Fe4Co3Ni in Cmmm, [010] axis strained by +1.5%, remaining dimensions unchanged by GGA-PBEsol → DOS within ~0.2 eV of EF 1.009 states/eV per atom, spin polarization ratio near the Fermi energy -69.73 %, largest on-site spin moment 2.833 Bohr magnetons
YNbCoAu in Amm2, under uniaxial strain of +1.5% in the [001] direction by GGA-PBEsol → volume per atom 18.3 A^3/atom
ordered Cd0.75Zn0.25Te in P-43m by GGA-PBEsol → B0 44 GPa
W2F5 in C2/c by DFT-LDA → volume per atom 12.7 A^3/atom